{"compound": "Cu₂Zn₀.₂₅Mg₀.₇₅SiSe₄", "space_group": "Pmn2₁", "system": "disordered solid solution", "method": "r2SCAN", "enthalpy of mixing [meV per atom]": 0.6, "interaction parameter Ω [eV per shared site]": 0.027, "crystallographic density Dx [g/cm^3]": 4.82, "(V − V_Vegard)/V_Vegard [%]": 0.0}
{"compound": "cubic TiAl₃", "system": "(110) face, outermost layer a half layer of Al, subsurface TiAl", "method": "r2SCAN", "E_vac − EF [eV]": 4.2}
{"compound": "ferroelectric orthorhombic ZrO₂", "system": "P_O center, position 4a, x/a = 0.13, y/b = 0.43, z/c = 0.36", "method": "HSE06", "remark": "further charges may be stable", "ε(3+/+) − Ev [eV]": 2.94, "Ec − ε(3+/+) [eV]": 2.56, "ε(+/−) − Ev [eV]": 3.31, "Ec − ε(+/−) [eV]": 2.19}
{"compound": "InSiO₃", "space_group": "P3̄1m", "system": "(0001) face, outermost layer In, subsurface 3 O", "method": "r2SCAN", "surface energy γ [J/m^2]": 1.3}